DFT results

Compound & Space group & Case & Functional & V/N [Å³ per atom] \\
\hline
In6AlP3As4 & No. 160 & at p = 2 GPa & SevenNet-l3i5 (machine-learned potential) & 21 \\
LiCd2GaTe4 & No. 82 & - & r²SCAN & 32 \\
LaErCu2Si2 & No. 164 & - & PBEsol & 19 \\
Mo2Ru7Co3 & Pm & - & r²SCAN & 13 \\